DFT results

r²SCAN gives TiSn₁₅S₃₂(022̄1) [R3̄m] a surface energy γ of 0.35 J/m2.
r2SCAN+rVV10 gives CuP₁₀ [P1̄] a shear modulus μ of 22 GPa and a modulus of elasticity of 52 GPa.
r2SCAN+rVV10 predicts that MgSnP₂ [I4̄2d] has a density ρ of 3.43 g/cm³, a decomposition energy (negative if stable) of -4 meV atom⁻¹ and a cohesion energy of 3.50 eV atom⁻¹.
r²SCAN predicts that a neutral Ca vacancy in CaRhAs2 [Cmcm] has a change in total cell magnetization due to one vacancy of 0.00 μB.